Computed values

Crystal; Symmetry; Functional; Remark; Result
orthorhombic In5Mg6Sr3; Immm; DFT-r2SCAN; -; K0 37 GPa
NaNdP4O12; P21/c; r2SCAN shifted to the HSE06 gap; -; "index of refraction for b-polarized light (589 nm) 1.59; refractive index for 589 nm light polarised parallel to the a-axis 1.60; refractive index at 589 nm normal to the ab plane 1.63"
monoclinic BaAgRbI4; P21/m; r2SCAN+rVV10; -; "number of electrons in occupied 5p states per I atom 5.7; occupied I 5p band centre relative to the VBM -1.70 eV"
tetragonal CuPtHf; I4mm; DFT-r2SCAN; metallic, and in good metals electrons carry most of the heat; "bulk/shear modulus ratio 2.61; longitudinal sound velocity 4.27 km/s; transverse speed of sound 2.15 km/s; Debye-averaged speed of sound 2.41 km/s; θ_Debye 284 K; minimum lattice thermal conductivity 0.75 W/mK"
AgS; P63/mmc; DFT-r2SCAN; -; "interband part of Im ε(ω) at a photon energy of 3 eV 3.5; interband part of Im ε(ω) at a photon energy of 5 eV 4.0"
tetragonal Al8Fe4Gd; I4/mmm; DFT-r2SCAN; -; "interband part of Im ε(ω) at a photon energy of 3 eV 15; interband part of Im ε(ω) at a photon energy of 5 eV 12"
monoclinic CdLi2K2F6; C2/m; DFT-r2SCAN; -; "hole effective mass along b 2.5 mₑ; c-axis hole effective mass 3.3 mₑ"
Sb2Se2BrCl; P3m1; r2SCAN+rVV10; -; "distance between the nearest antimony and selenium atoms 2.77 Å; distance between the nearest antimony and chlorine atoms 2.88 Å; distance between the nearest antimony and bromine atoms 3.01 Å"